DFT results

Task: estimate the r²SCAN+rVV10 result for BiGa<sub>2</sub>O<sub>5</sub> [Pc].
Answer: cell volume per atom 11.2 Å3/atom

Task: estimate the r²SCAN+rVV10 result for Sc<sub>2</sub>Te<sub>2</sub>S [C2/m].
Answer: cell volume per atom 26.4 Å3/atom